Task: estimate the r²SCAN+rVV10 result for monoclinic cesium potassium bismuth chloride (CsK2BiCl6) in C2/c.
Answer: Bi 6p PDOS per atom integrated over occupied states 1.8, Cl 3p PDOS per atom integrated over occupied states 5.6 and centroid of the occupied Cl 3p PDOS (E_VBM = 0) -1.60 eV

Q: What does r²SCAN+rVV10 give for La4Bi2O in I4/mmm?
A: The Bi 6p PDOS per atom integrated over occupied states is 3.6, the centroid of the occupied Bi 6p PDOS (EF = 0) is -2.59 eV, the O 2p PDOS per atom integrated over occupied states is 4.6 and the centroid of the occupied O 2p PDOS (EF = 0) is -5.38 eV.

Task: estimate the r2SCAN meta-GGA result for K2Cr3O10 in P21/c.
Answer: K 3p PDOS per atom integrated over occupied states 6.0, centroid of the occupied K 3p PDOS (E_VBM = 0) -10.68 eV, Cr 3d PDOS per atom integrated over occupied states 3.9, centroid of the occupied Cr 3d PDOS (E_VBM = 0) -3.68 eV, O 2p PDOS per atom integrated over occupied states 4.6 and centroid of the occupied O 2p PDOS (E_VBM = 0) -2.19 eV

Q: What does r2SCAN meta-GGA give for Ti3RhAl2N in Fd-3m?
A: The N 2p PDOS per atom integrated over occupied states is 4.1 and the centroid of the occupied N 2p PDOS (EF = 0) is -4.94 eV.

Task: estimate the r2SCAN meta-GGA result for monoclinic Ca-Cu-In compound Ca6CuIn3 in P21/m.
Answer: Cu 3d PDOS per atom integrated over occupied states 9.9, centroid of the occupied Cu 3d PDOS (EF = 0) -2.71 eV, In 5s PDOS per atom integrated over occupied states 1.5, centroid of the occupied In 5s PDOS (EF = 0) -5.25 eV, In 5p PDOS per atom integrated over occupied states 3.2 and centroid of the occupied In 5p PDOS (EF = 0) -1.42 eV

Q: What does r2SCAN meta-GGA give for tetragonal Co2PrB2C in I4/mmm?
A: The C 2p PDOS per atom integrated over occupied states is 3.2 and the centroid of the occupied C 2p PDOS (EF = 0) is -4.35 eV.

Task: estimate the r²SCAN+rVV10 result for RbCaSbS4 in P21/m.
Answer: Rb 4p PDOS per atom integrated over occupied states 6.0, centroid of the occupied Rb 4p PDOS (E_VBM = 0) -10.02 eV, Sb 5s PDOS per atom integrated over occupied states 1.3, centroid of the occupied Sb 5s PDOS (E_VBM = 0) -10.60 eV, Sb 5p PDOS per atom integrated over occupied states 2.5 and S 3p PDOS per atom integrated over occupied states 4.9

Q: What does r2SCAN meta-GGA give for tetragonal Cu-In-Al compound Cu2InAl3 in P-4m2?
A: The Cu 3d PDOS per atom integrated over occupied states is 9.7, the centroid of the occupied Cu 3d PDOS (EF = 0) is -4.11 eV, the In 5s PDOS per atom integrated over occupied states is 1.1, the centroid of the occupied In 5s PDOS (EF = 0) is -6.20 eV, the In 5p PDOS per atom integrated over occupied states is 2.3 and the centroid of the occupied In 5p PDOS (EF = 0) is -3.60 eV.

Task: estimate the r2SCAN meta-GGA result for tetragonal potassium barium bismuth oxide (KBa2Bi2O7) in I4mm.
Answer: Bi 6p PDOS per atom integrated over occupied states 1.1, centroid of the occupied Bi 6p PDOS (EF = 0) -5.24 eV, O 2p PDOS per atom integrated over occupied states 5.1 and centroid of the occupied O 2p PDOS (EF = 0) -3.18 eV

Task: estimate the r2SCAN meta-GGA result for La2Rh4Sn3As in P-4m2.
Answer: Sn 5s PDOS per atom integrated over occupied states 1.3, centroid of the occupied Sn 5s PDOS (EF = 0) -7.99 eV, Sn 5p PDOS per atom integrated over occupied states 2.6, centroid of the occupied Sn 5p PDOS (EF = 0) -3.07 eV, As 4s PDOS per atom integrated over occupied states 1.6 and centroid of the occupied As 4s PDOS (EF = 0) -11.65 eV

Task: estimate the r²SCAN+rVV10 result for K2Ac2US6 in C2/m.
Answer: U 5f PDOS per atom integrated over occupied states 2.9, centroid of the occupied U 5f PDOS (E_VBM = 0) -0.80 eV, S 3p PDOS per atom integrated over occupied states 4.7 and centroid of the occupied S 3p PDOS (E_VBM = 0) -2.51 eV

Task: estimate the r²SCAN+U result for orthorhombic yttrium manganese oxide (Y3MnO7) in C2221.
Answer: Y 4d PDOS per atom integrated over occupied states 1.1, centroid of the occupied Y 4d PDOS (E_VBM = 0) -2.30 eV, Mn 3d PDOS per atom integrated over occupied states 4.8, centroid of the occupied Mn 3d PDOS (E_VBM = 0) -3.44 eV, O 2p PDOS per atom integrated over occupied states 4.9 and centroid of the occupied O 2p PDOS (E_VBM = 0) -1.89 eV

Q: What does r2SCAN meta-GGA give for rhombohedral yttrium scandium sulfide (Y3ScS6) in R-3?
A: The Y 4d PDOS per atom integrated over occupied states is 1.7, the Sc 3d PDOS per atom integrated over occupied states is 1.6, the S 3p PDOS per atom integrated over occupied states is 4.8 and the centroid of the occupied S 3p PDOS (E_VBM = 0) is -1.75 eV.

Task: estimate the r2SCAN meta-GGA result for monoclinic Ca-Rh-Zn-Ga compound Ca2Rh2Zn3Ga in Cm.
Answer: Rh 4d PDOS per atom integrated over occupied states 8.8, centroid of the occupied Rh 4d PDOS (EF = 0) -2.26 eV, Zn 3d PDOS per atom integrated over occupied states 10, centroid of the occupied Zn 3d PDOS (EF = 0) -7.27 eV, Ga 4s PDOS per atom integrated over occupied states 1.5 and centroid of the occupied Ga 4s PDOS (EF = 0) -6.56 eV

Task: estimate the r²SCAN+rVV10 result for K3NaMg2Cl8 in P-3m1.
Answer: K 3p PDOS per atom integrated over occupied states 6.0, centroid of the occupied K 3p PDOS (E_VBM = 0) -11.46 eV, Cl 3p PDOS per atom integrated over occupied states 5.8 and centroid of the occupied Cl 3p PDOS (E_VBM = 0) -0.97 eV

Task: estimate the r2SCAN meta-GGA result for cubic Sc-Zr-Ru-Cu compound ScZrRuCu in F-43m.
Answer: Cu 3d PDOS per atom integrated over occupied states 9.7 and centroid of the occupied Cu 3d PDOS (EF = 0) -3.47 eV

Q: What does r²SCAN+U give for tetragonal nickel rhodite in I41/amd?
A: The Ni 3d PDOS per atom integrated over occupied states is 8.2, the centroid of the occupied Ni 3d PDOS (E_VBM = 0) is -4.36 eV, the Rh 4d PDOS per atom integrated over occupied states is 7.3, the centroid of the occupied Rh 4d PDOS (E_VBM = 0) is -2.40 eV, the O 2p PDOS per atom integrated over occupied states is 5.0 and the centroid of the occupied O 2p PDOS (E_VBM = 0) is -4.97 eV.

Task: estimate the r2SCAN meta-GGA result for orthorhombic Sc-Co-Zn compound Sc2Co5Zn5 in Pmmm.
Answer: Sc 3d PDOS per atom integrated over occupied states 2.0, centroid of the occupied Sc 3d PDOS (EF = 0) -2.07 eV, Co 3d PDOS per atom integrated over occupied states 7.9, centroid of the occupied Co 3d PDOS (EF = 0) -2.36 eV, Zn 3d PDOS per atom integrated over occupied states 9.9 and centroid of the occupied Zn 3d PDOS (EF = 0) -7.59 eV

Task: estimate the r2SCAN meta-GGA result for orthorhombic Ta-Ir-Ga compound Ta4Ir5Ga in Pmmm.
Answer: Ga 4p PDOS per atom integrated over occupied states 2.3 and centroid of the occupied Ga 4p PDOS (EF = 0) -4.63 eV

Q: What does r2SCAN meta-GGA give for tetragonal Mg-Pd-Cu compound MgPd4Cu3 in P4/mmm?
A: The Pd 4d PDOS per atom integrated over occupied states is 9.6, the centroid of the occupied Pd 4d PDOS (EF = 0) is -2.69 eV, the Cu 3d PDOS per atom integrated over occupied states is 9.8 and the centroid of the occupied Cu 3d PDOS (EF = 0) is -2.07 eV.

Task: estimate the r2SCAN meta-GGA result for monoclinic PdNi3Ti2HfAs4 in Pm.
Answer: Hf 5d PDOS per atom integrated over occupied states 3.3, centroid of the occupied Hf 5d PDOS (EF = 0) -3.34 eV, Ti 3d PDOS per atom integrated over occupied states 2.9, centroid of the occupied Ti 3d PDOS (EF = 0) -2.30 eV, Ni 3d PDOS per atom integrated over occupied states 8.9 and centroid of the occupied Ni 3d PDOS (EF = 0) -2.23 eV

Task: estimate the r2SCAN meta-GGA result for LaNbGa in P4/nmm.
Answer: Ga 4s PDOS per atom integrated over occupied states 1.1, centroid of the occupied Ga 4s PDOS (EF = 0) -6.11 eV, Ga 4p PDOS per atom integrated over occupied states 2.2 and centroid of the occupied Ga 4p PDOS (EF = 0) -1.53 eV

Q: What does r2SCAN meta-GGA give for trigonal Zn-Ga-Al compound ZnGa4Al7 in P-3m1?
A: The Al 3p PDOS per atom integrated over occupied states is 2.1 and the centroid of the occupied Al 3p PDOS (EF = 0) is -4.67 eV.

Task: estimate the r²SCAN+rVV10 result for monoclinic sodium cadmium iridium chloride (Na2CdIrCl8) in P2/m.
Answer: Cd 4d PDOS per atom integrated over occupied states 10, centroid of the occupied Cd 4d PDOS (E_VBM = 0) -7.21 eV, Ir 5d PDOS per atom integrated over occupied states 7.1, centroid of the occupied Ir 5d PDOS (E_VBM = 0) -3.18 eV, Cl 3p PDOS per atom integrated over occupied states 5.5 and centroid of the occupied Cl 3p PDOS (E_VBM = 0) -2.35 eV

Q: What does r2SCAN meta-GGA give for orthorhombic lanthanum tungsten boride (LaWB4) in Pbam?
A: The B 2p PDOS per atom integrated over occupied states is 2.5 and the centroid of the occupied B 2p PDOS (E_VBM = 0) is -3.91 eV.

Q: What does r²SCAN+rVV10 give for monoclinic nickel cobalt telluride (NiCoTe4) in P2/m?
A: The Ni 3d PDOS per atom integrated over occupied states is 8.8, the centroid of the occupied Ni 3d PDOS (EF = 0) is -2.54 eV, the Co 3d PDOS per atom integrated over occupied states is 8.0, the centroid of the occupied Co 3d PDOS (EF = 0) is -1.77 eV, the Te 5s PDOS per atom integrated over occupied states is 1.9 and the centroid of the occupied Te 5s PDOS (EF = 0) is -11.68 eV.

Task: estimate the r²SCAN+rVV10 result for monoclinic thallium indium selenide (Tl3InSe2) in C2/m.
Answer: Se 4p PDOS per atom integrated over occupied states 4.5 and centroid of the occupied Se 4p PDOS (EF = 0) -3.13 eV

Task: estimate the r²SCAN+rVV10 result for monoclinic indium aluminum tin fluoride (InAlSnF6) in Cm.
Answer: In 5s PDOS per atom integrated over occupied states 1.8, centroid of the occupied In 5s PDOS (E_VBM = 0) -0.78 eV, In 5p PDOS per atom integrated over occupied states 0.5, centroid of the occupied In 5p PDOS (E_VBM = 0) -4.24 eV, Al 3p PDOS per atom integrated over occupied states 0.5 and centroid of the occupied Al 3p PDOS (E_VBM = 0) -5.79 eV

Q: What does r²SCAN+rVV10 give for monoclinic Ag2SO4F in C2?
A: The F 2p PDOS per atom integrated over occupied states is 5.7 and the centroid of the occupied F 2p PDOS (EF = 0) is -3.13 eV.

Task: estimate the r2SCAN meta-GGA result for Ag2TeS3 in Cc.
Answer: Ag 4d PDOS per atom integrated over occupied states 9.8, centroid of the occupied Ag 4d PDOS (E_VBM = 0) -3.00 eV, Te 5s PDOS per atom integrated over occupied states 1.8, centroid of the occupied Te 5s PDOS (E_VBM = 0) -12.05 eV, Te 5p PDOS per atom integrated over occupied states 3.2 and S 3p PDOS per atom integrated over occupied states 4.7

Q: What does r2SCAN meta-GGA give for rhombohedral rubidium potassium gallium hydride (RbKGa2H8) in R-3?
A: The Ga 4p PDOS per atom integrated over occupied states is 2.2, the centroid of the occupied Ga 4p PDOS (E_VBM = 0) is -0.62 eV, the H 1s PDOS per atom integrated over occupied states is 1.2 and the centroid of the occupied H 1s PDOS (E_VBM = 0) is -1.37 eV.

Task: estimate the r²SCAN+rVV10 result for tetragonal barium bismuth oxide (Ba5Bi2O2) in P4/mmm.
Answer: Ba 5p PDOS per atom integrated over occupied states 5.9, centroid of the occupied Ba 5p PDOS (E_VBM = 0) -13.32 eV, Bi 6s PDOS per atom integrated over occupied states 1.8, centroid of the occupied Bi 6s PDOS (E_VBM = 0) -9.54 eV, Bi 6p PDOS per atom integrated over occupied states 4.8 and centroid of the occupied Bi 6p PDOS (E_VBM = 0) -1.05 eV